Simulation summary

Within HSE06-D3(BJ)//r²SCAN+rVV10, the reaction SiH3* → SiH3(g) (desorption of a radical) at a surface C atom on otherwise H-terminated diamond (111) surface (a neighbouring C bears H, 0.88 nm² cell) (remark: not checked against measurements) is found to have a calculated desorption energy of 3.29 eV.